crystal & symmetry & case & theory & remark & vacuum work function [eV] \\
\hline
V$_2$Ti$_2$HfN$_5$ & #139 & (110)-oriented surface, film thickness 4.2 Å & DFT-LDA & - & 2.97 \\
UAs & Fm-3m & (001) surface, 11.4 Å film & r2SCAN+SOC & - & 3.88 \\
GaFe$_5$ & #12 & (100)-oriented surface, film thickness 10.4 Å & GGA-PBEsol & - & 4.22 \\
AlB2-type yttrium diboride & - & (10$\bar{1}$1)-oriented surface, film thickness 6.8 Å & r2SCAN+D3(BJ) & - & 3.35 \\
MoW$_5$ & #12 & (110)-oriented surface, film thickness 6.0 Å & HSE06 hybrid DFT & - & 4.13 \\
Ni$_3$Rb$_2$S$_4$ & #69 & (110)-oriented surface, film thickness 10.0 Å & HISS & doubtful: a missing or small moment may come from starting with too little spin, or none & 4.11 \\
HfTiV2N4 & R3m & (11-20) surface, 6.0 Å film & HSE06 hybrid DFT & - & 3.22 \\
D019 InNi$_3$ & - & (0001)-oriented surface, film thickness 4.2 Å & HSE06 hybrid DFT & doubtful & 4.24 \\
CuAgCo$_2$ & #166 & (11$\bar{2}$0)-oriented surface, film thickness 7.7 Å & HSE06 hybrid DFT & - & 4.06 \\
ordered Hf$_{0.5}$Zr$_{0.5}$STe & - & substitutional Sb impurity at the Te site in a sheet, Sb doping level: 25% & SCAN+rVV10 & doubtful & 5.50 \\
IrPtGe2 & P21/m & (010) surface, 3.7 Å film & GGA-PBEsol & - & 4.81 \\
Mn2AlSi & P4/mmm & (110) surface, 8.1 Å film & GGA-PBEsol & - & 4.77 \\